DFT results

1. first transition state in the aqueous cleavage of the Si-N bond of Si(OH)3-NH2 (a cluster model of silicon nitride) by water (helped by ethylenediamine), 3 further explicit waters, etchant at 1 mol/L, associative path; at this point: Si-O forms and H transfer: ωB97M-V/SMD//B3LYP-D4 Si-N Wiberg bond order (bond to the leaving group) 0.45, intrinsic atomic orbital partial charge on the central silicon atom 1.83 e, IAO charge on the leaving N -0.77 e, Wiberg bond index of the forming Si–O bond 0.23
2. second intermediate in the aqueous cleavage of the Si-N bond of SiH3-NHSiH3 (a cluster model of hydrogen-rich nitride or polysilazane) by F⁻, 3 further explicit waters, etchant at 1 mol/L, associative path; at this point: adduct: ωB97M-V/SMD//B3LYP-D4 Si-N Wiberg bond order (bond to the leaving group) 0.39, intrinsic atomic orbital partial charge on the central silicon atom 1.03 e, IAO charge on the leaving N -0.97 e, Si-F WBO (newly formed bond) 0.45
3. fifth transition state in the aqueous cleavage of the Si-N bond of Si(NH2)3-NHSiH3 (a cluster model of silicon nitride) by water (helped by H2SO4), 3 further explicit waters, etchant at 1 mol/L, its parts already together, associative path; at this point: H transfer: ωB97M-V/SMD//B3LYP-D4 Si-N Wiberg bond order (bond to the leaving group) 0.68, intrinsic atomic orbital partial charge on the central silicon atom 1.73 e, IAO charge on the leaving N -1.19 e
4. intermediate in the aqueous cleavage of the Si-N bond of Si(OH)3-NHSiH3 (a cluster model of silicon nitride) by H3PO4 with H3O⁺, 3 further explicit waters, etchant at 1 mol/L, its parts already together, associative path; at this point: adduct: ωB97M-V/SMD//B3LYP-D4 Si-N Wiberg bond order (bond to the leaving group) 0.42, intrinsic atomic orbital partial charge on the central silicon atom 1.86 e, IAO charge on the leaving N -0.94 e
5. second intermediate in the aqueous cleavage of the Si-N bond of SiF3-NH2 (a cluster model of silicon nitride) by acid hydrolysis with H3O⁺, 3 further explicit waters, etchant at 1 mol/L, associative path; at this point: adduct: ωB97M-V/SMD//B3LYP-D4 Si-N Wiberg bond order (bond to the leaving group) 0.50, intrinsic atomic orbital partial charge on the central silicon atom 2.06 e, IAO charge on the leaving N -0.77 e, Si-O WBO (newly formed bond) 0.54
6. the first transition state in the aqueous cleavage of the Si-N bond of Si(NHSiH3)2F-NHSiH3 (a cluster model of silicon nitride) by NH2OH (by its O), 3 further explicit waters, etchant at 1 mol/L, associative path; at this point: Si-O forms: ωB97M-V/SMD//B3LYP-D4 Si-N Wiberg bond order (bond to the leaving group) 0.78, intrinsic atomic orbital partial charge on the central silicon atom 1.81 e, IAO charge on the leaving N -1.18 e, Wiberg bond index of the forming Si–O bond 0.12
7. first intermediate in the aqueous cleavage of the Si-N bond of Si(CH3)(NH2)2-NHSiH3 (a cluster model of SiCN) by water, 3 further explicit waters, in pure water, associative path; at this point: adduct: ωB97M-V/SMD//B3LYP-D4 Si-N Wiberg bond order (bond to the leaving group) 0.75, intrinsic atomic orbital partial charge on the central silicon atom 1.67 e, IAO charge on the leaving N -1.17 e, Si-O WBO (newly formed bond) 0.56
8. fourth transition state in the aqueous cleavage of the Si-N bond of Si(SiH3)(NH2)2-NHSiH3 (a cluster model of silicon-rich nitride) by HF with H3O⁺, 3 further explicit waters, etchant at 1 mol/L, its parts already together, associative path; at this point: 2 H transfers: ωB97M-V/SMD//B3LYP-D4 Si-N Wiberg bond order (bond to the leaving group) 0.58, intrinsic atomic orbital partial charge on the central silicon atom 1.46 e, IAO charge on the leaving N -1.11 e
9. sixth intermediate in the aqueous cleavage of the Si-N bond of Si(NH2)3-N(CH3)SiH3 (a cluster model of SiCN) by acid hydrolysis with H3O⁺, 3 further explicit waters, etchant at 1 mol/L, associative path; at this point: adduct: ωB97M-V/SMD//B3LYP-D4 Si-N Wiberg bond order (bond to the leaving group) 0.39, intrinsic atomic orbital partial charge on the central silicon atom 1.72 e, IAO charge on the leaving N -0.77 e
10. TS3 of the aqueous Si(NH₂)₃-NHSi(OH)₃ + HF₂⁻ reaction (Si–N cleavage, cluster model of SiN_x), 3 further explicit waters, etchant at 1 mol/L, associative path; at this point: H transfer: ωB97M-V/SMD//B3LYP-D4 Si-N Wiberg bond order (bond to the leaving group) 0.38, intrinsic atomic orbital partial charge on the central silicon atom 1.78 e, IAO charge on the leaving N -0.98 e
11. sixth transition state in the aqueous cleavage of the Si-N bond of Si(NH2)3-NHSiH3 (a cluster model of silicon nitride) by water (helped by NH4⁺), 3 further explicit waters, etchant at 1 mol/L, associative path; at this point: Si-N breaks: ωB97M-V/SMD//B3LYP-D4 Si-N Wiberg bond order (bond to the leaving group) 0.18, intrinsic atomic orbital partial charge on the central silicon atom 1.74 e, IAO charge on the leaving N -0.98 e
12. first Si-N cleavage intermediate (silicon nitride cluster model Si(NH₂)₂F-NHSiH₃, etchant H₃PO₄, aqueous), no further explicit waters, etchant at 1 mol/L, associative path; at this point: adduct: ωB97M-V/SMD//B3LYP-D4 Si-N Wiberg bond order (bond to the leaving group) 0.82, intrinsic atomic orbital partial charge on the central silicon atom 1.80 e, IAO charge on the leaving N -1.17 e, Si-O WBO (newly formed bond) 0.58
13. the third transition state in the aqueous cleavage of the Si-N bond of Si(NH2)3-N(SiH3)2 (a cluster model of silicon nitride) by two HF, 3 further explicit waters, etchant at 1 mol/L, its parts already together, associative path; at this point: Si-F forms: ωB97M-V/SMD//B3LYP-D4 Si-N Wiberg bond order (bond to the leaving group) 0.67, intrinsic atomic orbital partial charge on the central silicon atom 1.77 e, IAO charge on the leaving N -1.33 e, Wiberg bond index of the forming Si–F bond 0.14
14. the transition state in the aqueous cleavage of the Si-N bond of SiH3-NHSiH3 (a cluster model of hydrogen-rich nitride or polysilazane) by H3PO4, 3 further explicit waters, etchant at 1 mol/L, direct path with no adduct; at this point: Si-O forms and Si-N breaks: ωB97M-V/SMD//B3LYP-D4 Si-N Wiberg bond order (bond to the leaving group) 0.46, intrinsic atomic orbital partial charge on the central silicon atom 0.95 e, IAO charge on the leaving N -0.94 e, Wiberg bond index of the forming Si–O bond 0.45
15. TS1 for H₃PO₄-assisted Si–N hydrolysis of Si(NH₂)₂(OH)-NH₂ (Si3N4 cluster model) in water, 3 further explicit waters, etchant at 1 mol/L, associative path; at this point: Si-O forms: ωB97M-V/SMD//B3LYP-D4 Si-N Wiberg bond order (bond to the leaving group) 0.52, intrinsic atomic orbital partial charge on the central silicon atom 1.80 e, IAO charge on the leaving N -0.79 e, Wiberg bond index of the forming Si–O bond 0.16
16. fourth transition state in the aqueous cleavage of the Si-N bond of Si(OH)3-NHSiH3 (a cluster model of silicon nitride) by water (helped by NH3), 3 further explicit waters, etchant at 1 mol/L, associative path; at this point: Si-N breaks: ωB97M-V/SMD//B3LYP-D4 Si-N Wiberg bond order (bond to the leaving group) 0.23, intrinsic atomic orbital partial charge on the central silicon atom 1.87 e, IAO charge on the leaving N -0.96 e
17. the third intermediate in the aqueous cleavage of the Si-N bond of SiH(NH2)2-NHSiH3 (a cluster model of hydrogen-rich nitride or polysilazane) by water (helped by H3PO4), 3 further explicit waters, etchant at 1 mol/L, associative path; at this point: adduct: ωB97M-V/SMD//B3LYP-D4 Si-N Wiberg bond order (bond to the leaving group) 0.66, intrinsic atomic orbital partial charge on the central silicon atom 1.49 e, IAO charge on the leaving N -1.17 e
18. second transition state in the aqueous cleavage of the Si-N bond of Si(NHSiH3)3-NH2 (a cluster model of silicon nitride) by F⁻, 3 further explicit waters, etchant at 1 mol/L, associative path; at this point: H transfer: ωB97M-V/SMD//B3LYP-D4 Si-N Wiberg bond order (bond to the leaving group) 0.56, intrinsic atomic orbital partial charge on the central silicon atom 1.73 e, IAO charge on the leaving N -0.90 e
19. third intermediate in the aqueous cleavage of the Si-N bond of SiH2(NH2)-NHSiH3 (a cluster model of hydrogen-rich nitride or polysilazane) by acid hydrolysis with H3O⁺, 3 further explicit waters, etchant at 1 mol/L, associative path; at this point: adduct: ωB97M-V/SMD//B3LYP-D4 Si-N Wiberg bond order (bond to the leaving group) 0.42, intrinsic atomic orbital partial charge on the central silicon atom 1.28 e, IAO charge on the leaving N -0.93 e, Si-O WBO (newly formed bond) 0.74
20. the eighth transition state in the aqueous cleavage of the Si-N bond of Si(NH2)2F-NHSiH3 (a cluster model of silicon nitride) by water (helped by H2PO4⁻), 3 further explicit waters, etchant at 1 mol/L, associative path; at this point: Si-N breaks: ωB97M-V/SMD//B3LYP-D4 Si-N Wiberg bond order (bond to the leaving group) 0.11, intrinsic atomic orbital partial charge on the central silicon atom 1.86 e, IAO charge on the leaving N -1.01 e
21. transition state 2 of the aqueous Si(NH₂)₂(OH)-NH₂ + HF reaction (Si-N cleavage, silicon nitride cluster model), 3 further explicit waters, etchant at 1 mol/L, associative path; at this point: Si-N breaks: ωB97M-V/SMD//B3LYP-D4 Si-N Wiberg bond order (bond to the leaving group) 0.06, intrinsic atomic orbital partial charge on the central silicon atom 1.90 e, IAO charge on the leaving N -0.87 e
22. second transition state in the aqueous cleavage of the Si-N bond of Si(OH)2-NH in the ring Si(OH)2NH(SiH2NH) (a cluster model of silicon nitride) by HF2⁻, 3 further explicit waters, etchant at 1 mol/L, associative path; at this point: Si-N breaks: ωB97M-V/SMD//B3LYP-D4 Si-N Wiberg bond order (bond to the leaving group) 0.23, intrinsic atomic orbital partial charge on the central silicon atom 1.88 e, IAO charge on the leaving N -1.00 e
23. the third intermediate in the aqueous cleavage of the Si-N bond of Si(NH2)3-NHSi(NH2)3 (a cluster model of silicon nitride) by HF with H3O⁺, 3 further explicit waters, etchant at 1 mol/L, its parts already together, associative path; at this point: adduct: ωB97M-V/SMD//B3LYP-D4 Si-N Wiberg bond order (bond to the leaving group) 0.66, intrinsic atomic orbital partial charge on the central silicon atom 1.76 e, IAO charge on the leaving N -1.20 e
24. first intermediate (IM1) in the aqueous reaction of the HF₂⁻ ion with Si(NH₂)F₂-NHSiH₃ (silicon nitride cluster model, Si-N cleavage), 3 further explicit waters, etchant at 1 mol/L, associative path; at this point: adduct: ωB97M-V/SMD//B3LYP-D4 Si-N Wiberg bond order (bond to the leaving group) 0.75, intrinsic atomic orbital partial charge on the central silicon atom 1.93 e, IAO charge on the leaving N -1.18 e